formula; system; method; ΔE (vs. I-43d phase) [meV atom⁻¹]
beta-trisilicon tetranitride; relaxed from P63; PET-OMat-S (machine-learned potential); -95.34